DFT results

A Ga atom (neighbours O at 1.85, 1.89, 1.94 and 2.00 Å; H at 1.63 Å; nearest metal Ga at 3.09 Å; 1.63 Å from the defect) at interstitial H (charge -1; as H on metal; nearest metals Ga at 1.6 Å, Zn at 1.8 Å, Ga at 2.8 Å, Ga at 2.9 Å and Ga at 3.0 Å) in amorphous In-Ga-Zn oxide (In:Ga:Zn = 1:4:1) was studied in LAK ΔSCF on r2SCAN geometries (remark: not checked against measurements; a learned potential made the glass; usually not the lowest form at this charge; without the cell's charged background, about 0.2 eV higher per unit of positive charge), where its XPS chemical shift ΔE_b of the Ga 2p level relative to its mean in the defect-free film equals -0.95 eV.
Within PBEsol ΔSCF on HSE06 geometries, a Ga atom (bonded to 3 O at 1.86 to 1.91 Å and 1 N at 1.87 Å; bonded to the added N; 2.6 Å into the amorphous InGaZnO4 from the interface) at an O vacancy with added N (charge -1; 1.3 Å into the amorphous InGaZnO4 from the interface) in a stack of a-SiO2-coated a-InGaZnO4 (remark: atoms' shifts narrowly missed their lab check; one small model of the interface) is found to have a ΔBE(Ga 2p) vs. the interior mean of defect-free amorphous InGaZnO4 of -0.71 eV, an initial-state contribution to the Ga 2p core-level shift relative to the mean line position inside defect-free amorphous InGaZnO4 of -0.54 eV and a final-state contribution to the Ga 2p core-level shift relative to the mean line inside defect-free amorphous InGaZnO4 of -0.17 eV.
A Ga atom (neighbours O at 1.82, 1.83, 1.98, 2.01 and 2.22 Å; nearest metal Ga at 2.82 Å; 2.66 Å from the defect) at an O vacancy (charge +2; the missing O was bonded to 3 Ga; nearest metals Ga at 2.4 Å, Ga at 2.7 Å, Ga at 2.8 Å, Ga at 3.0 Å and Ga at 3.0 Å) in Ga2O3 (amorphous) was studied in HSE06 ΔSCF on r2SCAN geometries (remark: not checked against measurements; a learned potential made the glass; without the cell's charged background, about 0.2 eV higher per unit of positive charge), where its XPS chemical shift ΔE_b of the Ga 2p level relative to its mean in the defect-free film equals 0.30 eV.
A Ga atom (with a share of the trapped electrons; neighbours O at 1.86, 1.93 and 2.00 Å; nearest metal Zn at 2.60 Å; 1.72 Å from the defect) at an O vacancy (charge 0; the missing O was bonded to 1 Ga and 3 Zn; nearest metals Zn at 1.5 Å, Ga at 1.7 Å, Zn at 2.2 Å, Zn at 2.2 Å and Zn at 3.3 Å) in a-GaZnO (Ga:Zn = 1:2) was studied in HSE06 ΔSCF on r2SCAN geometries (remark: not checked against measurements; a learned potential made the glass), where its XPS chemical shift ΔE_b of the Ga 2p level relative to its mean in the defect-free film equals -0.36 eV.
A Ga atom (bonded to 3 N at 1.93 to 1.94 Å; 2.0 Å from the defect's centre; 3.6 Å into the GaN from the interface at the Ga face (0001) of GaN) at an N vacancy (charge +1; 4.2 Å into the GaN from the interface at the Ga face (0001) of GaN) in a stack of coherently strained Al0.25Ga0.75N on GaN(0001) was studied in r2SCAN ΔSCF on HSE06 geometries (remark: atoms' shifts narrowly missed their lab check; one small model of the interface; the alloy is an ordered stand-in), where its Ga 2p core-level shift relative to the same atom in the defect-free structure equals 0.52 eV.
A Ga atom (bonded to 4 O at 1.85 to 1.87 Å; 3.8 Å from the defect's centre; 1.8 Å into the amorphous InGaZn4O7 from the interface) at an O vacancy with added 2 H (charge +4; 2.0 Å into the amorphous InGaZn4O7 from the interface) in a stack of a-HfO2-coated a-InGaZn4O7 was studied in r2SCAN ΔSCF on HSE06 geometries (remark: atoms' shifts narrowly missed their lab check; one small model of the interface; includes a wider rearrangement of the stack; the passivant doesn't stay bonded at the defect), where its ΔBE(Ga 2p) vs. the interior mean of defect-free amorphous InGaZn4O7 equals 0.56 eV.
Within LAK ΔSCF on r2SCAN geometries, a Ga atom (neighbours O at 1.82, 1.86 and 1.86 Å; H at 1.61 Å; nearest metal Ga at 3.02 Å; 1.61 Å from the defect) at an O vacancy holding one H (charge -1; as H on metal; the missing O was bonded to 3 Ga; nearest metals Ga at 1.9 Å, Ga at 2.1 Å, Ga at 2.4 Å, Ga at 2.7 Å and Ga at 3.4 Å) in a-InGaO (In:Ga = 1:2) (remark: not checked against measurements; a learned potential made the glass; it may ionize in a larger cell; metals trap two of the electrons, and in HSE06 such forms are almost never as stable as charge +1; without the cell's charged background, about 0.2 eV higher per unit of positive charge) is found to have a XPS chemical shift ΔE_b of the Ga 2p level relative to its mean in the defect-free film of -0.06 eV.
A Ga atom (with a share of the trapped electrons; neighbours O at 1.90, 1.91, 1.94 and 2.24 Å; nearest metal Ga at 2.76 Å; 1.72 Å from the defect) at an O vacancy with one H 2.4 Å away (charge -1; as H on metal; the missing O was bonded to 3 Ga; the metals nearest to the vacant site are Ga at 1.5 Å, Ga at 1.7 Å, Ga at 2.1 Å, Ga at 3.1 Å and Zn at 3.4 Å) in a-GaZnO (Ga:Zn = 5:1) was studied in HSE06 ΔSCF on r2SCAN geometries (remark: not checked against measurements; a learned potential made the glass; metals trap two of the electrons; without the cell's charged background, about 0.2 eV higher per unit of positive charge), where its XPS chemical shift ΔE_b of the Ga 2p level relative to its mean in the defect-free film equals -0.44 eV.
A Ga atom (neighbours O at 1.88, 1.88, 1.95, 2.02 and 2.08 Å; nearest metal Ga at 2.78 Å; 3.63 Å from the defect) at an O vacancy (charge +2; the missing O was bonded to 1 In and 3 Ga; nearest metals In at 2.0 Å, Ga at 2.3 Å, Ga at 2.3 Å, Ga at 2.6 Å and Ga at 3.4 Å) in amorphous multicomponent oxide with In, Ga and Zn cations in a mole ratio of 1:2:1 was studied in r2SCAN ΔSCF (remark: not checked against measurements; a learned potential made the glass; includes a lasting rearrangement of the glass; without the cell's charged background, about 0.2 eV higher per unit of positive charge), where its XPS chemical shift ΔE_b of the Ga 2p level relative to its mean in the defect-free film equals 0.53 eV.
Within r2SCAN ΔSCF on HSE06 geometries, a Ga atom (bonded to 3 N at 1.97 to 2.07 Å and 1 Ga at 2.76 Å; 1.8 Å from the defect's centre; 4.1 Å into the GaN from the interface at the N face (000-1) of GaN) at an N vacancy (charge -1; 3.3 Å into the GaN from the interface at the N face (000-1) of GaN) in a stack of Si3N4/GaN stack with interfaces on the polar GaN faces (remark: atoms' shifts narrowly missed their lab check; one small model of the interface) is found to have a Ga 2p core-level shift relative to the same atom in the defect-free structure of -0.73 eV.
A Ga atom (with a share of the trapped electrons; neighbours O at 1.89, 1.91 and 1.93 Å; nearest metal Ga at 2.58 Å; 1.56 Å from the defect) at an O vacancy holding one H (charge -1; as H on metal; the missing O was bonded to 1 In and 2 Ga; nearest metals Ga at 1.6 Å, Ga at 1.6 Å, In at 2.3 Å, In at 3.4 Å and Ga at 3.6 Å) in a-InGaO (In:Ga = 1:1) was studied in HSE06 ΔSCF on r2SCAN geometries (remark: not checked against measurements; a learned potential made the glass; metals trap two of the electrons, and in HSE06 such forms are almost never as stable as charge +1; without the cell's charged background, about 0.2 eV higher per unit of positive charge), where its XPS chemical shift ΔE_b of the Ga 2p level relative to its mean in the defect-free film equals -0.26 eV.